Calculated properties

* ZnCs2S2 in Ibam: PET-OMAD-S (machine-learned potential) lowest optical phonon at the zone centre (negative if imaginary) 42.37 cm⁻¹
* LuWN3 in C2/m: HSE06 mean distance from the Lu site to its 7 nearest neighbours 2.392 Å
* lead zirconate titanate 50/50 in P4/mmm: QSGW computed band gap 3.26 eV
* Ta2Ru5Co in P4/mmm: PET-OMat-S (machine-learned potential) shear modulus (Hill average) 104.0 GPa, Young's modulus (Hill average) 275.6 GPa, elastic constant C11 345.4 GPa, elastic constant C12 208.8 GPa, elastic constant C13 228.8 GPa, elastic constant C33 334.1 GPa
* NiCd6 in R-3: HSE06 bulk modulus 67 GPa
* Ga2SbP in Pmc21: PET-OMAD-S+D3(BJ) (machine-learned potential) shear modulus (Hill average) 35.47 GPa, Young's modulus (Hill average) 90.58 GPa, Poisson's ratio (Hill average) 0.277, Vickers hardness (empirical estimate) 5.356 GPa, longitudinal speed of sound in a polycrystal 4.683 km/s, transverse speed of sound in a polycrystal 2.602 km/s
* Ag3Co6Ru in P3m1: optPBE-vdW magnetic moment 0.91 μB per atom
* Co2Rh2Y4BC in I4/mmm, -1.5% uniaxial strain along [001]: HSE06 density of states within about 0.2 eV of the Fermi level 0.302 states/eV per atom, spin polarisation near the Fermi level -0.15 %, largest spin moment on one atom 1.439 μB